According to MACE-MPA-0 (machine-learned potential), Al3InN2As2 [P3m1, #156] has an elastic modulus C44 of 30.09 GPa, a max. Γ phonon freq. (computed cell) of 658.3 cm^-1, a Poisson's ratio (Voigt–Reuss–Hill average) of 0.354, a Vickers hardness (empirical model) of 4.429 GPa, a polycrystalline longitudinal sound velocity of 5.419 km/s and a polycrystalline transverse sound velocity of 2.579 km/s.
At the DFT (r2SCAN) level, LiH2OBr [Cmcm, #63] shows a calculated largest gap near E_F of 5.332 eV and a calculated HOMO-LUMO gap of 5.332 eV.